Calculated properties

TiWMoMn (space group F-43m) by r²SCAN => free-carrier plasma frequency 5.14 eV, Fermi velocity v$_{F}$ (rms) 5.14 ×10⁵ m/s, figure of merit ρ$_{0λ}$ 11.1 ×10⁻¹⁶ Ω m², transport spin polarization -60 %